First-principles data

Q: What does SCAN+rVV10 give for cadmium magnesium zinc oxide (CdMgZnO₃) (Cmc2₁, No. 36) (remark: doubtful: it includes the strain energy of another functional's geometry)?
A: The formation energy per atom is -1.94 eV per atom.

Q: What does SevenNet-l3i5 (machine-learned potential) give for a sheet of Sn4GeSe10 (C2/m) (1 layer) (remark: doubtful: it includes the strain energy of another functional's geometry)?
A: The formation energy per atom is -0.29 eV per atom.

Q: What does MS-PBEl give for Pb4Cd2TeSSe4 (C2)?
A: The formation energy per atom is -0.42 eV per atom.

Task: estimate the DFT-r2SCAN result for intermetallic Pd₅Pt₃Zn₃ (Cm, No. 8).
Answer: formation energy per atom -0.35 eV per atom